Computed values

compound & case & theory & remark & result \\
\hline
amorphous HfO$_2$ surface with an OH density of 6.7 nm⁻² & reaction O-H* + HfCp(NMe2)3 → O-Hf(C5H5)(NMe2)2* + HNMe2 (HfCp(NMe2)3 = (cyclopentadienyl)tris(dimethylamido)hafnium) at a full inhibitor layer of pivalic acid (bound by tBuCOOH + OH* → C5H9O2* + H2O; 3.3 per nm²), A = 1.19 nm² per cell & r2SCAN+rVV10 & not checked against measurements; a surface atom is drawn up, over an unknown barrier; one patch of a glass that a learned potential made & reaction energy to the adsorbed products, relative to the separated reactants 1.23 eV; ΔE, separated reactants → separated products 1.10 eV \\
gallium zinc oxide (amorphous, 1 Ga per 2 Zn) & Ga atom (neighbours O at 1.82, 1.83 and 1.87 Å; nearest metal Zn at 2.84 Å; 1.81 Å from the defect) with the most spin in its sphere at an O vacancy (charge +1; the missing O was bonded to 2 Ga and 2 Zn; nearest metals Zn at 1.7 Å, Ga at 1.8 Å, Ga at 2.2 Å, Zn at 2.9 Å and Ga at 3.6 Å) & HSE06 on r2SCAN geometries & not checked against measurements; a learned potential made the glass; this method's Ga and In couplings were 30 to 70% too small in two measured radicals; the isotropic part lacks core polarization; this form is never the stable one in HSE06 & isotropic hyperfine parameter for ⁶⁹Ga 1111 MHz; principal value of A(⁶⁹Ga) with the smallest magnitude 1045 MHz; principal ⁶⁹Ga hyperfine coupling constant of intermediate magnitude 1055 MHz; ⁶⁹Ga HFC tensor principal value of greatest magnitude 1232 MHz \\
Mo(110) surface with a 1/2 ML (2×1) oxygen overlayer in threefold sites & C atom (bonded to O and Ru, and to 3 Mo of the surface) of intact adsorbed tricarbonyl(2,3-dimethylbutadiene)ruthenium, surface concentration Γ = 0.89 nm⁻² & r2SCAN on r2SCAN+rVV10 geometries & at best metastable, as a reacted form is lower & ground-state QTAIM charge of C 0.00 e; Bader charge of C with the core hole (hole charge included) -0.59 e; increase in the adsorbate's Bader electron population with the core hole (an overestimate of the charge transfer) 1.05 \\
TiCl$_4$ adsorbed on Al-terminated γ-TiAl(110) & - & optB88-vdW//rev-vdW-DF2 & the same calculation in rev-vdW-DF2 missed its lab check on binding energies & ΔG$_{ads}$ (harmonic approximation, 200 °C, 10 Pa) -1.15 eV; ΔG$_{ads}$ (harmonic approximation, 300 °C, 10 Pa) -0.88 eV; ΔG$_{ads}$ (harmonic approximation, 400 °C, 10 Pa) -0.61 eV \\